* C₆H₅IN₂O₂ [P1̄]: HSE06 hybrid DFT computed smallest valence-to-conduction band separation at the same k-point 2.38 eV, bandgap calculated with spin–orbit coupling (SOC) 2.31 eV, computed smallest same-k valence-to-conduction gap with SOC 2.37 eV
* Pd₄Ag₃Ga [I4/mmm]: r2SCAN meta-GGA bulk modulus K 144 GPa